Computed values

1. V5Mn6Si (space group Cmmm): r²SCAN μ_0M 0.37 T, DOS spin polarization at E_F 78 %
2. Sc3Fe (space group Immm): r²SCAN Sc 3d PDOS per atom integrated over occupied states 1.9, occupied Sc 3d band centre relative to E_F -1.26 eV, Fe 3d PDOS per atom integrated over occupied states 6.9, occupied Fe 3d band centre relative to E_F -1.84 eV
3. AgZnSn (space group C2/m): r²SCAN ħω_p (intraband, unscreened) 7.08 eV, lowest principal unscreened plasma frequency 5.87 eV, lowest bulk plasmon energy 11.31 eV, plasmonic figure of merit −ε′/ε″ at 633 nm 0.75, absorptance averaged over the solar spectrum in the opaque limit 24 %, visible light transmission (VLT) through a 10 nm film 15 %
4. Zr5Fe4Ag (space group P4/mmm): r²SCAN CIELAB lightness L* 78, CIELAB a* 0.00, CIE b* 1, colour coordinate C* (CIELAB) 1